Computed values

* triclinic TiTaSbO₆ in P1̄, no. 2: r2SCAN (remark: without LO-TO splitting) maximum zone-center phonon frequency (no LO-TO splitting) 890 cm-1
* orthorhombic SnGe₃O₈ in Immm, no. 71, 600 K: r2SCAN cubic anharmonic force as a percentage of the harmonic force at classical thermal displacements 15, four-phonon share of heat-carrying phonon scattering in per cent 8, coherences' conductivity κ_C as a percentage of total lattice thermal conductivity 7